Cl6CsPa (P-31c) by HSE06 -> theoretical smallest direct band-gap energy Eg,dir 4.26 eV
NaH2PO4 (Fdd2) by PBE0 -> theoretical smallest direct band-gap energy Eg,dir 8.16 eV, volumetric mass density 2.42 g/cm³ [expt.: NaH2PO4 (P21/c): density 2.36 g/cm³]